First-principles data

[rev-vdW-DF2//r²SCAN+rVV10] clean Si(001)-2×1, strained by +1.5% in its plane, neutral Ge atom on Si's site, 2.44 nm² cell (remark: r2SCAN+rVV10 missed its lab check): segregation energy from the ninth atomic layer to the sixth atomic layer (negative if favourable) = 0.00 eV
[r²SCAN on r²SCAN+rVV10 geometries] pristine Mo(110), surface Mo atom (bonded to 10 Mo, and to N and C of the adsorbate; level with the adsorbate-free surface's top heavy atom; one of 2 alike) beside intact adsorbed 1,3-dimethylimidazol-2-ylidene, coverage 0.89 per nm²: Bader charge of Mo (ground state) = 0.36 e, Bader charge of Mo (with the core hole, counting its charge) = -0.10 e
[PBEsol on rescaled r²SCAN geometries] zirconium mononitride (Fm3̄m), unsupported Ø 0.44 nm nanowire with [111] axial orientation, made, 10 atoms per repeat, as Zr5N5 (remark: not checked against measurements): excess energy over the bulk crystal (0 K) = 1.982 eV/atom, excess energy per nominal surface area (0 K) = 2.94 J/m²
[B2GP-PLYP-D3(BJ)//ωB97X-D3(BJ)] electron-impact ion-pair formation from gas-phase SiH₃Br giving SiH₃⁺ and Br⁻ (remark: not checked against measurements): thermochemical threshold energy at 0 K = 8.65 eV